## Ca2Zn4InGa3 [P-4m2]
r2SCAN results
zz component of the Ca electric-field-gradient tensor in its principal axis system: 1.27 ×10²¹ V/m²
EFG asymmetry (Ca): 0.08
absolute value of the nuclear quadrupole coupling constant of calcium: 1.26 MHz
highest NQR transition frequency for Ca: 0.269 MHz
zz component of the In electric-field-gradient tensor in its principal axis system: -7.89 ×10²¹ V/m²
EFG asymmetry (In): 0.00

## orthorhombic TiTa₅W₆ [Immm]
r2SCAN results
Im ε_inter at ħω = 0.5 eV: 40
Im ε_inter at ħω = 0.75 eV: 18
Im ε_inter at ħω = 1 eV: 18
Im ε_inter at ħω = 1.25 eV: 19
Im ε_inter at ħω = 1.5 eV: 20
Im ε_inter at ħω = 2 eV: 14

## hexagonal YAgSn [P6₃mc]
r2SCAN results
modulus of rigidity (G): 45.6 GPa
Young's modulus: 114 GPa
Poisson's ratio: 0.25
density ρ: 7.34 g/cm³
bulk modulus B: 76.5 GPa
elastic anisotropy index Aᵁ: 0.17

## Ba3CuSb2O9 [C2/m]
r2SCAN+U results
zz component of the Cu electric-field-gradient tensor in its principal axis system: 25.5 ×10²¹ V/m²
EFG asymmetry (Cu): 0.09
absolute value of the nuclear quadrupole coupling constant of copper: 136 MHz
highest NQR transition frequency for Cu: 67.8 MHz
zz component of the Sb electric-field-gradient tensor in its principal axis system: 5.08 ×10²¹ V/m²
EFG asymmetry (Sb): 0.98

## monoclinic BaGa₂Br₈ [P2/c]
r2SCAN+rVV10 results
bromine 4p band centre (filled states only, valence band top at zero): -1.30 eV

## tetragonal BaNi₈As₄ [I4/m]
r2SCAN results
Ba-5d N(EF) per eV per Ba atom: 0.33
Ni-3d N(EF) per eV per Ni atom: 0.70
As-4s N(EF) per eV per As atom: 0.031
As-4p N(EF) per eV per As atom: 0.42

## triclinic C₄H₁₂F₆N₁₀Si [P1̄]
r2SCAN+rVV10 shifted to the HSE06 gap results
long-wavelength limit of the optical refractive index n∞: 1.60
ε_inf: 2.56
RI at 589 nm: 1.62
long-wavelength birefringence: 0.279
optical birefringence at 589 nm: 0.298
Abbe number: 44

## tetragonal MnRhPt₂ [P4/mmm]
r2SCAN + SOC results
anisotropy constant K: -5.19 MJ/m³
magnetic anisotropy ΔE: -1.9 meV per magnetic atom

## orthorhombic Sr₂BiGaS₅ [Cmc2₁]
r2SCAN + SOC results
valence-band spin splitting Δv: 2 meV
conduction-band spin splitting Δc: 52 meV
conduction band spin splitting parameter αc: 0.43 eV Å

## orthorhombic Lu₅Re₂C₇ [Cmmm]
r2SCAN results
Im ε_inter at ħω = 0.5 eV: 23
Im ε_inter at ħω = 0.75 eV: 19
Im ε_inter at ħω = 1 eV: 17
Im ε_inter at ħω = 1.25 eV: 14
Im ε_inter at ħω = 1.5 eV: 13
Im ε_inter at ħω = 2 eV: 14

## orthorhombic NiPd₃Sb₂ [Cmc2₁]
r2SCAN results
shortest Ni–Sb bond length: 2.53 Å
shortest Pd–Sb bond length: 2.60 Å

## Ho3Pt4 [R-3]
r2SCAN results
average volume per atom: 20.0 A^3/atom

## hexagonal NbVCAs [P6₃mc]
r2SCAN results
Nb-4d N(EF) per eV per Nb atom: 0.55
V-3d N(EF) per eV per V atom: 0.99
C-2p N(EF) per eV per C atom: 0.071
As-4s N(EF) per eV per As atom: 0.015
As-4p N(EF) per eV per As atom: 0.15

## triclinic C₂₀H₁₆MnN₆O₁₀ [P1̄]
r2SCAN+rVV10 results
C11: 20.0 GPa
C12: 15.0 GPa
C13: 12.6 GPa
C22: 53.6 GPa
C23: 14.4 GPa
C33: 56.0 GPa

## triclinic C₁₄H₁₂O₈S₄ [P1̄]
r2SCAN+rVV10 results
mean net atomic charge of C from Bader analysis: 0.52 e
mean net atomic charge of H from Bader analysis: 0.08 e
mean net atomic charge of O from Bader analysis: -1.18 e
mean net atomic charge of S from Bader analysis: 0.31 e

## Rh4Zn3Ge [I4/mmm]
r2SCAN results
Im ε_inter at ħω = 0.5 eV: 14
Im ε_inter at ħω = 0.75 eV: 14
Im ε_inter at ħω = 1 eV: 15
Im ε_inter at ħω = 1.25 eV: 16
Im ε_inter at ħω = 1.5 eV: 17
Im ε_inter at ħω = 2 eV: 16